First-principles data

According to r²SCAN+D3(BJ)-ATM, KNa4I5 (Immm) has a ΔEf of -1.70 eV per atom.
At the LDA level, V_Te⁰ (4-fold site) in RhAgTe₄ (P2/m) (24-atom cell, chemical potentials of the pure elements) (remark: doubtful: it includes the strain energy of another functional's geometry) shows a ΔEf of 2.27 eV.
According to HSE06, the (100) surface of Bi2S2Se (Immm) (12.2 Å film) (remark: doubtful: the cells may differ in a second way, such as a distortion that only some of them made, so their differences needn't come from the stated change) has a calculated minimum direct energy gap of 1.926 eV.
At the HSE06 level, a Pd₃Cu(0001) slab (P6₃/mmc) (4.4 Å thin film) shows a calculated energy band gap of 0.00 eV.
At the r2SCAN level, the (10-10) surface of Ta2NiAl3 (P63/mmc) (4.4 Å film) shows an average nearest-neighbour interatomic distance of 2.523 Å, a film thickness measured between the outermost atomic centers of 3.033 Å and a shortest nearest-neighbor distance of 2.471 Å.
At the HISS level, a V₃Cu(010) slab (Cmmm) (9.7 Å thin film) (remark: doubtful: it includes the strain energy of another functional's geometry) shows an E_surf of 2.51 J/m^2.
At the rVV10 level, a 2D sheet of HgGaTeI (P3m1) (2 layers thick) shows a hole effective mass mh* harmonically averaged over directions of 2.144 m₀.
At the r2SCAN level, Zn_Al in AlSnO₃ (P3̄1m) (site fraction 1/6) shows a cell parameter a of 5.001 Å, a unit cell dimension c of 6.468 Å, an average of the 6 shortest interatomic distances from the doping site of 2.009 Å and a relative change in volume per atom of 1.463 %.
According to LDA, a SnGe₂(001) slab (Cmcm) (13.7 Å film with H-terminated surfaces) has a vacuum work function of 3.83 eV.
At the HSE06 level, Zn₂CdHgTe₃Se (Cm) shows a calculated energy band gap of 1.21 eV.
At the r2SCAN level, Bi_Te (site 5 of 7) in Cd₅Zn₂Te₇ (R3m) (site fraction 1/21) (remark: doubtful: the moment doesn't fit the electron count, so bands are partly filled on this k-mesh) shows a calculated largest gap near EF of 0.610 eV and a calculated gap between the highest occupied and lowest unoccupied levels of 0.000 eV.
According to PBEsol, V_P⁰ (site 1 of 5) in In₂Al₆P₅As₃ (P3m1) (48-atom cell, chemical potentials of the pure elements) (remark: doubtful) has a ΔEf of 3.91 eV.